Within r2SCAN meta-GGA, K3Li2ScF9 (space group P-3m1) is found to have a Li–F nearest-neighbor distance of 1.95 Å, a Sc–F nearest-neighbor distance of 2.00 Å and a K–F nearest-neighbor distance of 2.79 Å.
Within r2SCAN meta-GGA, Al<sub>2</sub>CoIr<sub>2</sub>PdTi<sub>2</sub> (space group P-4m2, tetragonal) is found to have a Ti–Co nearest-neighbor distance of 2.60 Å, a Ti–Ir nearest-neighbor distance of 2.60 Å, a Co–Al nearest-neighbor distance of 2.61 Å, an Ir–Al nearest-neighbor distance of 2.61 Å and a Pd–Al nearest-neighbor distance of 2.65 Å.
Au<sub>2</sub>Ba<sub>2</sub>P (space group C2/m, monoclinic) was studied in r2SCAN+rVV10, where its Au–P nearest-neighbor distance equals 2.49 Å, its Au–Au nearest-neighbor distance equals 2.82 Å, its Ba–P nearest-neighbor distance equals 3.26 Å and its Ba–Au nearest-neighbor distance equals 3.28 Å.
Within r2SCAN meta-GGA, CdF<sub>9</sub>Hg<sub>2</sub>K<sub>3</sub> (space group P-3m1, trigonal) is found to have a Cd–F nearest-neighbor distance of 2.19 Å, a Hg–F nearest-neighbor distance of 2.25 Å and a K–F nearest-neighbor distance of 2.90 Å.
AgFe<sub>2</sub>Pd<sub>3</sub> (space group P4/mmm, tetragonal) was studied in r2SCAN meta-GGA, where its Fe–Pd nearest-neighbor distance equals 2.63 Å and its Ag–Ag nearest-neighbor distance equals 2.77 Å.
ordered K<sub>0.5</sub>Na<sub>0.5</sub>I (space group R-3m, rhombohedral) was studied in r2SCAN+rVV10, where its Na–I nearest-neighbor distance equals 3.24 Å and its K–I nearest-neighbor distance equals 3.46 Å.
Within r2SCAN+rVV10, MgS<sub>4</sub>Y<sub>8</sub> (space group I4/m, tetragonal) is found to have an Y–S nearest-neighbor distance of 2.69 Å and an Y–Mg nearest-neighbor distance of 3.38 Å.
Fe<sub>4</sub>Ir<sub>3</sub>Rh<sub>2</sub> (space group C2/m, monoclinic) was studied in r2SCAN meta-GGA, where its Fe–Ir nearest-neighbor distance equals 2.60 Å and its Fe–Rh nearest-neighbor distance equals 2.60 Å.
Within r2SCAN+rVV10, YAuTe2 (space group Imm2, #44) is found to have an Au–Te nearest-neighbor distance of 2.84 Å and an Y–Te nearest-neighbor distance of 3.09 Å.
CoGeMn (space group P4/nmm, tetragonal) was studied in r2SCAN meta-GGA, where its Co–Ge nearest-neighbor distance equals 2.36 Å and its Mn–Ge nearest-neighbor distance equals 2.60 Å.
Within r2SCAN+rVV10, C6H13N3O11P2Zn2 (space group P-1) is found to have a Zn–O nearest-neighbor distance of 1.90 Å.
Pd<sub>2</sub>RhTi (space group P4/mmm, tetragonal) was studied in r2SCAN meta-GGA, where its Pd–Pd nearest-neighbor distance equals 2.71 Å and its Ti–Rh nearest-neighbor distance equals 2.71 Å.
Within r2SCAN meta-GGA, Au<sub>7</sub>Ga<sub>2</sub>Zn<sub>2</sub> (space group Imm2, orthorhombic) is found to have an Au–Ga nearest-neighbor distance of 2.65 Å and an Au–Zn nearest-neighbor distance of 2.65 Å.
Cl<sub>4</sub>GaHg<sub>2</sub>Li (space group Fddd, orthorhombic) was studied in r2SCAN+rVV10, where its Ga–Cl nearest-neighbor distance equals 2.19 Å, its Li–Cl nearest-neighbor distance equals 2.41 Å and its Hg–Cl nearest-neighbor distance equals 3.53 Å.
Within r2SCAN+rVV10, Cl<sub>8</sub>CsSn<sub>3</sub> (space group Cm, monoclinic) is found to have a Sn–Cl nearest-neighbor distance of 2.47 Å and a Cs–Cl nearest-neighbor distance of 3.40 Å.
F<sub>5</sub>LiSe (space group Cc, monoclinic) was studied in r2SCAN meta-GGA, where its Se–F nearest-neighbor distance equals 1.71 Å and its Li–F nearest-neighbor distance equals 1.86 Å.
IrLaSn (space group P-62m, hexagonal) was studied in r2SCAN meta-GGA, where its Ir–Sn nearest-neighbor distance equals 2.81 Å and its La–Ir nearest-neighbor distance equals 3.10 Å.
Within r2SCAN meta-GGA, Sr4GeSi (space group R-3m) is found to have a Sr–Si nearest-neighbor distance of 3.30 Å and a Sr–Ge nearest-neighbor distance of 3.31 Å.
Within r2SCAN meta-GGA, Ba2Ga2SiO7 (space group P21) is found to have a Si–O nearest-neighbor distance of 1.60 Å, a Ga–O nearest-neighbor distance of 1.78 Å and a Ba–O nearest-neighbor distance of 2.57 Å.
ZnIn4Ga3 (space group C2/m) was studied in r2SCAN meta-GGA, where its Zn–Ga nearest-neighbor distance equals 2.73 Å, its Ga–Ga nearest-neighbor distance equals 2.74 Å and its In–Ga nearest-neighbor distance equals 2.84 Å.
Within r2SCAN+rVV10, NpRa<sub>2</sub>S<sub>4</sub> (space group Pbam, orthorhombic) is found to have a Np–S nearest-neighbor distance of 2.64 Å and a Ra–S nearest-neighbor distance of 3.17 Å.
KTe<sub>2</sub>Zr (space group R3m, rhombohedral) was studied in r2SCAN+rVV10, where its Zr–Te nearest-neighbor distance equals 2.94 Å and its K–Te nearest-neighbor distance equals 3.41 Å.
Within r2SCAN meta-GGA, Cu<sub>3</sub>YZn<sub>2</sub> (space group Cmmm, orthorhombic) is found to have a Cu–Cu nearest-neighbor distance of 2.51 Å, a Cu–Zn nearest-neighbor distance of 2.53 Å and an Y–Cu nearest-neighbor distance of 2.92 Å.
Within r2SCAN meta-GGA, TiW2Ru5B2 (space group P4/mbm) is found to have a Ru–B nearest-neighbor distance of 2.14 Å, a Ti–Ru nearest-neighbor distance of 2.56 Å and a W–B nearest-neighbor distance of 2.60 Å.
Within r2SCAN meta-GGA, IrNi<sub>2</sub> (space group Cmcm, orthorhombic) is found to have a Ni–Ni nearest-neighbor distance of 2.44 Å and a Ni–Ir nearest-neighbor distance of 2.56 Å.
AcCoIO<sub>6</sub> (space group P312, trigonal) was studied in r2SCAN meta-GGA, where its I–O nearest-neighbor distance equals 1.89 Å, its Co–O nearest-neighbor distance equals 2.08 Å and its Ac–O nearest-neighbor distance equals 2.53 Å.
Ag<sub>3</sub>In<sub>6</sub>Sr<sub>2</sub> (space group P-62m, hexagonal) was studied in r2SCAN meta-GGA, where its Ag–In nearest-neighbor distance equals 2.74 Å and its Sr–Ag nearest-neighbor distance equals 3.53 Å.
Within r2SCAN meta-GGA, Bi<sub>5</sub>NaNb<sub>4</sub>O<sub>18</sub> (space group Cm, monoclinic) is found to have a Nb–O nearest-neighbor distance of 1.85 Å, a Bi–O nearest-neighbor distance of 2.17 Å and a Na–O nearest-neighbor distance of 2.42 Å.
Within r2SCAN+rVV10, K2BaCdAs2 (space group Pmc21) is found to have a Cd–As nearest-neighbor distance of 2.81 Å, a K–As nearest-neighbor distance of 3.18 Å and a Ba–As nearest-neighbor distance of 3.25 Å.
Within r2SCAN meta-GGA, Ga<sub>2</sub>MgNi<sub>2</sub>Y (space group P-3m1, trigonal) is found to have a Ni–Ga nearest-neighbor distance of 2.41 Å, a Mg–Ni nearest-neighbor distance of 2.68 Å and an Y–Ga nearest-neighbor distance of 3.08 Å.
Al<sub>2</sub>NiRh (space group P4/mmm, tetragonal) was studied in r2SCAN meta-GGA, where its Ni–Al nearest-neighbor distance equals 2.50 Å and its Rh–Al nearest-neighbor distance equals 2.57 Å.
Within r2SCAN meta-GGA, CsCl-type AgCd is found to have an Ag–Cd nearest-neighbor distance of 2.90 Å.